First-principles data

Ba2B5O9(OH) (P21/c) was studied in DFT-HSE06, where its computed lowest direct bandgap equals 6.60 eV and its computed band gap including spin-orbit coupling equals 6.59 eV.
Within DFT-r2SCAN, RbCoNbSe3 (P21/m) is found to have a computed lowest direct bandgap of 0.42 eV.
Within DFT-HSE06, Na3CoO2 (P42/mnm) is found to have a computed lowest direct bandgap of 2.68 eV.
Within DFT-HSE06, triclinic C$_{4}$H$_{26}$B$_{14}$N$_{4}$O$_{26}$ (P-1, #2) is found to have a computed lowest direct bandgap of 7.65 eV and a computed band gap including spin-orbit coupling of 7.62 eV.